Formula & Space group & Functional & Remark & Result \\
\hline
Nb$_2$TiC$_3$ & Immm, no. 71 & r2SCAN meta-GGA & - & E$_{form}$ -0.84 eV atom⁻¹ \\
Y2SH4 & R-3m & DFT (PBEsol) & - & K$_0$ 94 GPa \\
cubic YOH & F-43m, no. 216 & r2SCAN meta-GGA & - & static dielectric constant ε$_0$ 14.7 \\
SrZnO$_2$ & Pnma, no. 62 & r²SCAN+D3(BJ)-ATM & without LO-TO splitting & highest Γ-point phonon frequency 656 cm-1 \\